Simulation summary

Li2S [Pnma], (010) surface, 5.6 Å film
functional: rSCAN
CBM depth below vacuum: 2.0 eV

CsNa2H3 [Immm], (100) surface, 8.2 Å film
functional: DFT (LDA)
CBM depth below vacuum: 1.6 eV